Within r²SCAN, tetragonal Sr₂Ag₂PtO₂Se₂ (I4/mmm) is found to have a C33 of 89.81 GPa, a C44 of 23.55 GPa, a Voigt-Reuss-Hill Poisson ratio ν_VRH of 0.315, a longitudinal acoustic velocity (polycrystalline average) of 4.070 km/s, a shear sound speed (polycrystalline) of 2.114 km/s and a θ_D^el of 263.0 K.
rhombohedral Hf₄Mo (R-3m) was studied in PBEsol, where its C33 equals 243.3 GPa, its C44 equals 39.75 GPa, its Voigt-Reuss-Hill Poisson ratio ν_VRH equals 0.327, its longitudinal acoustic velocity (polycrystalline average) equals 3.812 km/s, its shear sound speed (polycrystalline) equals 1.935 km/s and its θ_D^el equals 237.9 K.
Within PBEsol, rhombohedral NaSc₂AsO₆ (R3) is found to have a C33 of 194.0 GPa, a C44 of 62.77 GPa, a Voigt-Reuss-Hill Poisson ratio ν_VRH of 0.283, a longitudinal acoustic velocity (polycrystalline average) of 7.234 km/s, a shear sound speed (polycrystalline) of 3.979 km/s and a θ_D^el of 587.5 K.
rhombohedral CdGaPSe (R3m) was studied in PBEsol, where its C33 equals 136.6 GPa, its C44 equals 25.27 GPa, its Voigt-Reuss-Hill Poisson ratio ν_VRH equals 0.301, its longitudinal acoustic velocity (polycrystalline average) equals 4.520 km/s, its shear sound speed (polycrystalline) equals 2.411 km/s and its θ_D^el equals 279.3 K.
hexagonal Ti₂Co₃Si (P6₃/mmc) was studied in PBEsol, where its C33 equals 403.0 GPa, its C44 equals 55.71 GPa, its Voigt-Reuss-Hill Poisson ratio ν_VRH equals 0.307, its longitudinal acoustic velocity (polycrystalline average) equals 7.117 km/s, its shear sound speed (polycrystalline) equals 3.756 km/s and its θ_D^el equals 547.3 K.
tetragonal K₂MgGeS₄ (I-42m) was studied in BLYP+D3, where its C33 equals 82.15 GPa, its C44 equals 9.26 GPa, its Voigt-Reuss-Hill Poisson ratio ν_VRH equals 0.270, its longitudinal acoustic velocity (polycrystalline average) equals 4.167 km/s, its shear sound speed (polycrystalline) equals 2.339 km/s and its θ_D^el equals 264.1 K.
Within PBEsol, Cd2InVAs4 (I-4) is found to have a C33 of 69.87 GPa, a C44 of 12.33 GPa, a Voigt-Reuss-Hill Poisson ratio ν_VRH of 0.406, a longitudinal acoustic velocity (polycrystalline average) of 3.696 km/s, a shear sound speed (polycrystalline) of 1.469 km/s and a θ_D^el of 167.7 K.
Within HSE06, Nb3TiC2Ge2 (P3m1) is found to have a C33 of 312.2 GPa, a C44 of 161.0 GPa, a Voigt-Reuss-Hill Poisson ratio ν_VRH of 0.287, a longitudinal acoustic velocity (polycrystalline average) of 6.676 km/s, a shear sound speed (polycrystalline) of 3.649 km/s and a θ_D^el of 503.9 K.
Ca2SiO4 (I4/mmm) (at 16 GPa) was studied in HSE06, where its C33 equals 437.1 GPa, its C44 equals 117.0 GPa, its Voigt-Reuss-Hill Poisson ratio ν_VRH equals 0.263, its longitudinal acoustic velocity (polycrystalline average) equals 10.00 km/s, its shear sound speed (polycrystalline) equals 5.675 km/s and its θ_D^el equals 877.8 K.
Within PBEsol, hexagonal VMoP₂ (P6₃/mmc) is found to have a C33 of 450.5 GPa, a C44 of 220.1 GPa, a Voigt-Reuss-Hill Poisson ratio ν_VRH of 0.223, a longitudinal acoustic velocity (polycrystalline average) of 7.946 km/s, a shear sound speed (polycrystalline) of 4.745 km/s and a θ_D^el of 656.5 K.
Within r²SCAN, 2H-Si₀.₅Ge₀.₅ is found to have a C33 of 208.0 GPa, a C44 of 50.71 GPa, a Voigt-Reuss-Hill Poisson ratio ν_VRH of 0.196, a Vickers hardness predicted by an empirical model of 9.645 GPa, a longitudinal acoustic velocity (polycrystalline average) of 6.561 km/s and a shear sound speed (polycrystalline) of 4.033 km/s.
tetragonal TiAgSi₂ (P4/nmm) was studied in PBEsol, where its C33 equals 195.0 GPa, its C44 equals 78.55 GPa, its Voigt-Reuss-Hill Poisson ratio ν_VRH equals 0.269, its longitudinal acoustic velocity (polycrystalline average) equals 6.301 km/s, its shear sound speed (polycrystalline) equals 3.543 km/s and its θ_D^el equals 476.8 K.
trigonal InAl₅PSb₅ (P3m1) (on the lattice of InGa5PSb5) was studied in r²SCAN, where its C33 equals 120.2 GPa, its C44 equals 28.09 GPa, its Voigt-Reuss-Hill Poisson ratio ν_VRH equals 0.278, its longitudinal acoustic velocity (polycrystalline average) equals 4.854 km/s, its shear sound speed (polycrystalline) equals 2.692 km/s and its θ_D^el equals 292.5 K.
hexagonal Ti₂Se (P6₃/mmc) was studied in HSE06, where its C33 equals 280.6 GPa, its C44 equals 104.3 GPa, its Voigt-Reuss-Hill Poisson ratio ν_VRH equals 0.314, its longitudinal acoustic velocity (polycrystalline average) equals 5.963 km/s, its shear sound speed (polycrystalline) equals 3.103 km/s and its θ_D^el equals 400.8 K.
Within HSE06, tetragonal Ca₄PSe₂Cl (I4/mmm) is found to have a C33 of 73.09 GPa, a C44 of 26.33 GPa, a Voigt-Reuss-Hill Poisson ratio ν_VRH of 0.220, a longitudinal acoustic velocity (polycrystalline average) of 5.311 km/s, a shear sound speed (polycrystalline) of 3.183 km/s and a θ_D^el of 355.0 K.
Within rVV10, trigonal HfNbSe₄ (P-3m1) is found to have a C33 of 49.68 GPa, a C44 of 13.85 GPa and a Voigt-Reuss-Hill Poisson ratio ν_VRH of 0.234.
Within r²SCAN, tetragonal Hf₃Nb₂C₃N₂ (I4/mmm) is found to have a C33 of 550.7 GPa, a C44 of 163.0 GPa, a Voigt-Reuss-Hill Poisson ratio ν_VRH of 0.220, a longitudinal acoustic velocity (polycrystalline average) of 6.886 km/s, a shear sound speed (polycrystalline) of 4.125 km/s and a θ_D^el of 599.1 K.
Within PBEsol, tetragonal Rb₂CsNbO₄ (I-42m) is found to have a C33 of 26.21 GPa, a C44 of 12.44 GPa, a Voigt-Reuss-Hill Poisson ratio ν_VRH of 0.383, a longitudinal acoustic velocity (polycrystalline average) of 3.116 km/s, a shear sound speed (polycrystalline) of 1.356 km/s and a θ_D^el of 157.2 K.
Within PBEsol, K2MgCoH6 (P-3m1) is found to have a C33 of 113.0 GPa, a C44 of 10.81 GPa, a Voigt-Reuss-Hill Poisson ratio ν_VRH of 0.217, a longitudinal acoustic velocity (polycrystalline average) of 4.627 km/s, a shear sound speed (polycrystalline) of 2.781 km/s and a θ_D^el of 382.6 K.
Within r2SCAN+D3(BJ), rhombohedral COTe (R3m) is found to have a C33 of 31.26 GPa, a C44 of 3.01 GPa and a Voigt-Reuss-Hill Poisson ratio ν_VRH of 0.236.
Within r²SCAN, tetragonal Ta₄Mn (I4/m) is found to have a C33 of 326.5 GPa, a C44 of 69.99 GPa, a Voigt-Reuss-Hill Poisson ratio ν_VRH of 0.356, a longitudinal acoustic velocity (polycrystalline average) of 4.447 km/s, a shear sound speed (polycrystalline) of 2.102 km/s and a θ_D^el of 276.2 K.
Within PBEsol, rhombohedral LaCsSeTe (R3m) is found to have a C33 of 51.73 GPa, a C44 of 18.62 GPa, a Voigt-Reuss-Hill Poisson ratio ν_VRH of 0.269, a longitudinal acoustic velocity (polycrystalline average) of 3.178 km/s, a shear sound speed (polycrystalline) of 1.786 km/s and a θ_D^el of 175.8 K.
trigonal CsK₂Cl₃ (P-3m1) was studied in AM05, where its C33 equals 22.38 GPa, its C44 equals 10.49 GPa, its Voigt-Reuss-Hill Poisson ratio ν_VRH equals 0.265, its longitudinal acoustic velocity (polycrystalline average) equals 3.144 km/s, its shear sound speed (polycrystalline) equals 1.777 km/s and its θ_D^el equals 179.0 K.
TaNbC2 (P-6m2) was studied in PBEsol, where its C33 equals 615.0 GPa, its C44 equals 98.81 GPa, its Voigt-Reuss-Hill Poisson ratio ν_VRH equals 0.298, its longitudinal acoustic velocity (polycrystalline average) equals 6.867 km/s, its shear sound speed (polycrystalline) equals 3.686 km/s and its θ_D^el equals 551.6 K.